First-principles data

Crystal  Case  Method  Remark  q<sub>Bader</sub> of the kicked Si (before the kick) [e]  Average net atomic charge (Bader) per Ge atom bonded to it before the recoil is applied [e]  Average net atomic charge (Bader) per Si atom bonded to it before the recoil is applied [e]
Si<sub>0.5</sub>Ge<sub>0.5</sub>(100)-(2×1) with one H on each dimer atom, then O added at 13.1 per nm²  recoil ejection of SiO2(OH)2 from the surface, kick along the outward normal to the group SiO2(OH)2 as a whole with ligands that it shared with its neighbours, which has 1 O-Ge and 1 O-Si bonds to the surface and whose Si lies 1.80 Å below the highest atom, 1.22 nm² cell at 0 K  r²SCAN  Bader's method divides the host's own bonds unreliably  3.22  0.89  2.58